Calculated properties

Calculations on Zr3NbC4 in R-3m with r²SCAN, quasi-harmonic to first order yield a direction-averaged linear expansion coefficient α<sub>L</sub>(300 K) computed with the r2SCAN functional of 6.2 ×10⁻⁶ K⁻¹, a mean linear CTE (300–1000 K, r2SCAN) of 7.3 ×10⁻⁶ K⁻¹, a thermodynamic Gruneisen parameter γ<sub>th</sub> at room temperature from the r2SCAN meta-GGA of 1.83 and a r2SCAN thermal pressure coefficient at room temperature of 4.58 MPa/K.